formula, symmetry, theory, result
Ta2PdSe2S4, C2/m, r2SCAN+rVV10, bulk modulus K 44 GPa
KTl2Ni2F7, I4/mmm, HSE, theoretical smallest valence-to-conduction band separation at the same k-point 4.89 eV; theoretical SOC-corrected band gap 4.70 eV